DFT results

| compound | symmetry | method | remark | maximum zone-center phonon frequency (no LO-TO splitting) [cm⁻¹] |
|---|---|---|---|---|
| Sn2TaGeO8 | Pmm2 | SevenNet-l3i5 (machine-learned potential) | without LO-TO splitting | 684 |